First-principles data

* AgAuZn2 (space group I-4m2): DFT (r2SCAN) spin polarization of the current (negative for minority spin) 0.00 %, minimum plasma frequency over all directions 5.50 eV, max. eigenvalue of the ωp tensor 8.50 eV, ρλ product 12.0 10⁻¹⁶ Ω m², minimum ρλ over the transport axes 10.1 10⁻¹⁶ Ω m², resistivity × electron MFP, worst axis 19.2 10⁻¹⁶ Ω m²
* cubic Zr2SiN4 (space group Fd-3m, no. 227), (1 0 0) surface: DFT (r2SCAN) γ_surf 1.34 J/m²
* NaTaTe2 (space group P63/mmc): DFT (r2SCAN) net magnetic moment μ 0.00 μB/atom
* hexagonal ZnIn (space group P6_3/mmc, no. 194), (21-30) surface: r²SCAN+rVV10 electron work function 4.20 eV
* rhombohedral CuZnS2 (space group R3m, no. 160): DFT (r2SCAN) elastic shear modulus 30 GPa, tensile modulus 81 GPa
* hexagonal LaHSe (space group P6_3/mmc, no. 194): r²SCANh theoretical Eg 3.09 eV
* orthorhombic AuGe (space group Pmma, no. 51): r²SCAN, from the Fermi surface mean plasma energy ħω_p 3.50 eV
* rhombohedral LiNbWO6 (space group R3, no. 146): DFT (r2SCAN) D_calc 6.02 g/cm³, energy above the convex hull of competing phases 12 meV atom⁻¹, E_coh 6.24 eV per atom
* tetragonal HfGeTe (space group P4/nmm, no. 129): r²SCAN+D4 formation energy from the elements -0.75 eV per atom
* tetragonal TiWN2 (space group P4/mmm, no. 123): DFT (r2SCAN) spin polarization of the current (negative for minority spin) 0.00 %, minimum plasma frequency over all directions 8.26 eV, max. eigenvalue of the ωp tensor 8.81 eV, ρλ product 5.0 10⁻¹⁶ Ω m², minimum ρλ over the transport axes 4.8 10⁻¹⁶ Ω m², resistivity × electron MFP, worst axis 5.4 10⁻¹⁶ Ω m²
* orthorhombic CaCu4Zn2 (space group Pnma, no. 62): DFT (r2SCAN) formation energy from the elements -0.14 eV per atom
* MgAl2HfN4 (space group Pc): DFT (r2SCAN) maximum electromechanical coupling coefficient k_t² 16.4 %, d33,max 16.3 pC/N, maximum longitudinal piezoelectric stress coefficient 2.05 C m⁻², highest e31,f of a substrate-clamped film 1.83 C m⁻², maximum longitudinal piezoelectric voltage coefficient 117.0 mV m/N, max. harvester FoM e31,f²/ε 28.3 GPa
* LaAlSiO (space group P4/nmm): hybrid DFT (HSE06) theoretical Eg 0.00 eV
* CrSi2-type WAl2 (space group P6_222, no. 180), (0001) surface: DFT (r2SCAN) γ_surf 1.99 J/m²
* YWN3 (space group C2/c): DFT (r2SCAN) net magnetic moment μ 0.00 μB/atom
* tetragonal Ta8W (space group I4/mmm, no. 139), spin-orbit: if heavy: Eliashberg theory (on r²SCAN's linear response, with PBEsol's spin-orbit correction) superconducting transition temperature from isotropic Eliashberg theory 5.3 K, Tc (anisotropic Eliashberg, r2SCAN, any SOC correction included) 5.6 K, electron-phonon interaction constant λ 0.79, logarithmic average phonon frequency ω_log in r2SCAN, including any spin-orbit correction 13.0 meV, γ (r2SCAN, with SOC correction if any) 41.58 mJ/(mol K²), London magnetic penetration depth of the defect-free crystal (r2SCAN plus any SOC correction) 40 nm
* monoclinic Zn(N3)2 (space group C2, no. 5): hybrid DFT (HSE06) net magnetic moment μ 0.00 μB/atom
* tetragonal Cu2MgGeTe4 (space group I-42m, no. 121): r²SCAN+rVV10 elastic shear modulus 21 GPa, tensile modulus 56 GPa
* LuTaO4 (space group I41/a): DFT (r2SCAN) formation energy from the elements -3.51 eV per atom
* hexagonal Ni9In7Ga2 (space group P-62m, no. 189): DFT (r2SCAN) electrical resistivity due to phonon scattering at 300 K along the least resistive direction 3.64 micro-ohm cm, resistivity anisotropy ρ_max/ρ_min 8.49, phonon contribution to the resistivity at 77 K (Ziman formula, r2SCAN meta-GGA) 1.42 micro-ohm cm, temperature coefficient of resistivity (TCR) due to electron-phonon scattering at 300 K, calculated with r2SCAN 0.360 % per K, Drude relaxation time at 300 K (r2SCAN) 21.3 fs, Drude plasma frequency calculated with r2SCAN 5.09 eV
* orthorhombic HgNpO4 (space group Immm, no. 71): r²SCAN+U mean atomic volume 18.3 Å^3/atom
* RhPO4 (space group Cmcm): DFT (r2SCAN) bulk elastic modulus 143 GPa
* hexagonal PaMn2 (space group P6_3/mmc, no. 194): DFT (r2SCAN) mean imaginary relative permittivity ε″ due to interband transitions in the 800–2500 nm range 59.7, mean absorption cross section per unit volume of a small sphere in water at wavelengths from 700 to 1350 nm 3.1 μm² per μm³, mean absorption cross section per unit volume of a small sphere in water at wavelengths from 400 to 700 nm 11.4 μm² per μm³
* trigonal Sc2SbBr2 (space group P-3m1, no. 164): r²SCAN, for the best-conducting or the mean polarisation (remark: above a zero of ε1 at 1.22 eV that is too damped to count) lowest plasmon energy ħω_p (highest-conductivity or averaged polarization) 10.57 eV
* hexagonal MoRu3B4 (space group P-6m2, no. 187): DFT (r2SCAN) theoretical Eg 0.00 eV
* triclinic Ni3CoO7 (space group P-1, no. 2): DFT (r2SCAN) formation energy from the elements -0.98 eV per atom
* Si2C (space group P42/ncm): DFT (r2SCAN) net magnetic moment μ 0.00 μB/atom
* CaAlBS4 (space group Ama2): DFT (r2SCAN) theoretical Eg 3.37 eV
* orthorhombic Ga2Al6P6S3 (space group Cmc2_1, no. 36): r²SCANh mean atomic volume 21.1 Å^3/atom
* tetragonal GaSn2Bi (space group I-42d, no. 122): r²SCAN+rVV10 mean atomic volume 33.4 Å^3/atom
* cubic Sr3LaCo2H12 (space group Pn-3m, no. 224), wavelength: 555, thickness: 200: r²SCAN, from the optical spectrum Drude plasma energy ħω_p 1.23 eV
* Rh2Sb (space group Fm-3m), spin-orbit: if heavy: the Boltzmann equation for a metal (r²SCAN, scaled by Ziman's formula, with PBEsol's spin-orbit correction) Ziman resistivity ρe-ph at T = 77 K (r²SCAN plus SOC correction, if any) 0.97 micro-ohm cm